At the DFT-PBE level, neutral Li at an interstitial site (Li$_{i}$) in löllingite (iron diarsenide) (24-atom simulation cell) shows a maximum atomic displacement in the host lattice of 0.267 Å.

According to SevenNet-l3i5 (machine-learned potential), Co$_{2}$PAs [Pmn2$_{1}$, no. 31] has a Voigt–Reuss–Hill shear modulus of 56.95 GPa and an aggregate Young's modulus Y (VRH) of 152.6 GPa.